Task: estimate the LDA result for the mercury gallium nitride Hg3GaN in Pm-3m.
Answer: formation energy 0.74 eV/atom

Task: estimate the rev-vdW-DF2 result for InB3N4 in P-6m2.
Answer: formation energy 0.75 eV/atom

Q: What does PW91 give for InGaAlSb3 in Imm2?
A: The formation energy is -0.17 eV/atom.

Q: What does PBEsol give for the lead tin titanium oxide Pb3SnTi2O9 in P4/mmm?
A: The formation energy is -2.04 eV/atom.

Q: What does PET-OMAD-S (machine-learned potential) give for the silver gold selenide AgAuSe in Fddd?
A: The formation energy is 0.03 eV/atom.

Task: estimate the SevenNet-0 (machine-learned potential) result for RbSbO2 in C2/c.
Answer: formation energy -1.55 eV/atom

Q: What does r2SCAN give for InSbNAs in P3m1?
A: The formation energy is 0.28 eV/atom.

Q: What does rev-vdW-DF2 give for PtZrS2Se2 in P2/m (remark: doubtful: it includes the strain energy of another functional's geometry)?
A: The formation energy is -0.90 eV/atom.

Task: estimate the PBE result for the Cr-Fe-Sn compound Cr3Fe3Sn2 in P-6m2.
Answer: formation energy 0.19 eV/atom

Q: What does PBE+U give for the cobalt chromium oxide CoCrO3 in R3c?
A: The formation energy is -1.80 eV/atom.

Task: estimate the PBE result for ordered Hf0.75Zr0.25N in Cmmm.
Answer: formation energy -1.89 eV/atom

Q: What does PBE give for the Zr-Ti-Zn-Al compound Zr3TiZnAl3 in Pm?
A: The formation energy is -0.37 eV/atom.

Task: estimate the PBEsol result for Ba2CuWO6 in I4/mmm.
Answer: formation energy -2.35 eV/atom

Task: estimate the PBE result for CaNiHg in Pnma.
Answer: formation energy -0.25 eV/atom

Q: What does PBE give for the ruthenium cobalt platinum silicide RuCoPtSi6 in Imm2?
A: The formation energy is -0.41 eV/atom.

Q: What does LDA give for K2CdZnAs2 in P-6m2?
A: The formation energy is -0.41 eV/atom.